Q: What does optB88-vdW give for Pd4Sr4Sb3As (#44)?
A: The formation enthalpy is -0.85 eV/atom.

Task: estimate the PET-OMAD-S (machine-learned potential) result for Al3InN2Sb2 (#160).
Answer: minimum optical phonon frequency ω_min at the Γ point (imaginary modes negative) 17.69 cm-1

Q: What does HISS give for Ag2CdO4 (I41/a)?
A: The calculated smallest valence-to-conduction band gap at the same k-point is 2.777 eV.

Q: What does r²SCAN give for chalcopyrite InLiSe2?
A: The formation enthalpy is -1.05 eV/atom.

Q: What does MACE-MPA-0 (machine-learned potential) give for Cr3V2 (#139) (+1% biaxial strain parallel to (110), zero out-of-plane strain) (remark: without LO-TO splitting)?
A: The highest phonon wavenumber at q = 0 (without LO–TO splitting) is 303 cm-1.

Q: What does WC give for Li3N (#221) (uniaxial [001] strain of +2%, laterally clamped)?
A: The strain energy Es is 1.925 meV atom⁻¹ and the uniaxial stress (+ tensile, − compressive) is 2.050 GPa.

Task: estimate the HSE06 result for LiBiS2 (R-3m) (+1.5% biaxial strain in the (0001) plane, other dimensions held).
Answer: calculated VBM–CBM gap 2.00 eV

Task: estimate the PBEsol result for CoTa2 (#140) ((110) biaxial strain, ε = +1%) (remark: doubtful: the average over energy may be far from the value at the Fermi level itself, and can even change the other way).
Answer: D(E) averaged from about 0.2 eV below to about 0.2 eV above EF 0.848 states/eV per atom